First-principles data

Task: estimate the r2SCAN+rVV10 result for orthorhombic PbRbPS$_{4}$ (space group P2$_{1}$2$_{1}$2$_{1}$, #19) (at a temperature of 300 K).
Answer: frequency at which the normalised accumulated lattice thermal conductivity reaches 50% 23 cm^-1 and frequency at which the normalised accumulated lattice thermal conductivity reaches 90% 150 cm^-1